DFT results

| Formula | Space group | System | Functional | Result |
|---|---|---|---|---|
| hexagonal Ag3 In3 Mg2 | P-6m2, hexagonal | (0001)-plane biaxial strain: +2.4% | PET-OMat-S (machine-learned potential) | volume per atom 21.6 Å³ per atom |
| orthorhombic Mg1 S1 Se1 Zn1 | Pmm2, orthorhombic | under uniaxial strain of +2% in the [001] direction | GLLB-SC | calculated lowest direct bandgap 3.547 eV |
| orthorhombic Ge1 O4 Ti1 | Pmmm, orthorhombic | under uniaxial strain of -1% in the [100] direction | PW91 | electron effective mass m* 0.49 m_e |
| orthorhombic Ba3 O9 Sn2 Zr1 | Cmmm, orthorhombic | - | r2SCAN | formation energy from the elements -2.90 eV/atom |
| trigonal Mg3 S4 Zn1 | P3m1, trigonal | - | r2SCAN | unit-cell parameter a 3.952 Å; lattice constant c 12.90 Å; ρ_calc 2.536 g cm⁻³; mean distance to the closest neighbouring atom 2.402 Å |
| cubic Co2 Ta1 | Fd-3m, cubic | (111)-plane biaxial strain: +1% | r2SCAN | magnetization M 1.01 μB per atom |
| ZrTi3Si3Ge | Pm | +2.4% biaxial strain in the (001) plane, other dimensions held | r2SCAN+rVV10 | calculated energy gap 0.00 eV |
| monoclinic Ge1 O6 Si2 | C2, monoclinic | under uniaxial strain of +1% in the [010] direction | optB88-vdW | electron effective mass m* 0.53 m_e |